[r²SCAN+D3(BJ)] HfVTe4 in P-3m1, #164, (1+1) SL: formation enthalpy = -0.68 eV/atom
[MS-PBEl] RuCo in Pmma, #51 (remark: doubtful: it includes the strain energy of another functional's geometry): formation enthalpy = 0.13 eV/atom
[SevenNet-0 (machine-learned potential)] Zn2In2As2SeS in Pm, 1 + 1 superlattice: formation enthalpy = -0.43 eV/atom
[BEEF-vdW] Zr2TiSnS2Se6 in Cm, #8, (1+1) SL (remark: doubtful: it includes the strain energy of another functional's geometry): formation enthalpy = -1.03 eV/atom
[HSE06] SbRh3 in Pm-3m, #221: formation enthalpy = -0.48 eV/atom
[HSE06] MoP in Pnma: formation enthalpy = -0.64 eV/atom
[BEEF-vdW] Ta4InGa in C2/m (remark: doubtful: it includes the strain energy of another functional's geometry): formation enthalpy = 0.07 eV/atom
[r2SCAN] Ag2ScInS4 in I-4, #82, (1+1) SL: formation enthalpy = -0.93 eV/atom
[PBEsol] CoPt2 in I4/mmm, #139: formation enthalpy = -0.09 eV/atom
[optB86b-vdW] Os4Ga in I4/m (remark: doubtful: it includes the strain energy of another functional's geometry): formation enthalpy = 0.23 eV/atom
[rSCAN] hexagonal Ti3Sn (remark: doubtful: it includes the strain energy of another functional's geometry): formation enthalpy = -0.33 eV/atom
[r2SCAN] Cs5KSbAs in P3m1, #156, (2+2) SL: formation enthalpy = -0.47 eV/atom